Calculated properties

Within DFT-r2SCAN, a Zn_i-S_O pair in zincite (zinc monoxide) (q = +2) (remark: such values missed their lab check, which had only other elements) is found to have a ΔEB(Zn 2p) relative to the perfect crystal (initial state, mean of 2 atoms 3.7 Å from the defect centre) of 1.21 eV.

F_O in monoclinic indium gallium zinc oxide (InGaZnO4) (P2/m) (q = +1 defect on the O lattice site having 1 Zn at d = 1.98 Å and 3 In at d = 2.15–2.17 Å, Ga/Zn row-ordered cell) was studied in DFT-r2SCAN (remark: such values missed their lab check, which had only other elements), where its initial-state Zn 2p BE shift vs. pristine bulk (one atom, 2.2 Å from defect center) equals 0.50 eV and its ΔEB(In 3d) relative to the perfect crystal (initial state, mean of 3 atoms 2.3 Å from the defect centre) equals 0.60 eV.